Computed values

[r2SCAN meta-GGA] lithium cerium cobalt hydride Li2CeCoH8 (P-3m1): net moment = 0.08 μB/atom
[r2SCAN+U] barium cadmium nickel fluoride BaCdNiF6 (P-31c): net moment = 0.22 μB/atom
[r2SCAN+U] BaCaTiF7 (P21/c): net moment = 0.10 μB/atom
[r2SCAN meta-GGA] barium yttrium neptunium oxide Ba4YNp3O12 (C2/m): net moment = 0.10 μB/atom
[r2SCAN meta-GGA] Sc-Mg-Zr compound Sc2Mg3Zr (P4/mmm): net moment = 0.04 μB/atom
[r2SCAN+U+rVV10] BiCrBr6 (C2): net moment = 0.38 μB/atom
[r2SCAN+U] Rb2CaCuF6 (P4/mmm): net moment = 0.00 μB/atom
[r2SCAN meta-GGA] nickel copper antimonide Ni6CuSb (P-6m2): net moment = 0.00 μB/atom
[r2SCAN+rVV10] barium niobium sulfide Ba2NbS4 (I4/mmm): net moment = 0.00 μB/atom
[r2SCAN meta-GGA] Y-Fe-Sn compound Y4FeSn (P-1): net moment = 0.15 μB/atom
[r2SCAN meta-GGA] Y-Sn compound Y3Sn2 (P4/mbm): net moment = 0.00 μB/atom
[r2SCAN+U] molybdenum trifluoride (Pm-3m): net moment = 0.00 μB/atom
[r2SCAN meta-GGA] rubidium potassium technetium oxide Rb3KTc2O8 (P-3m1): net moment = 0.14 μB/atom
[r2SCAN+rVV10] thallium cerium bismuth selenide Tl2CeBiSe4 (P2/m): net moment = 0.12 μB/atom
[r2SCAN meta-GGA] NaLi2ZnF6 (C2/c): net moment = 0.10 μB/atom
[r2SCAN meta-GGA] gadolinium aluminum vanadium sulfide Gd3AlVS7 (P63): net moment = 0.00 μB/atom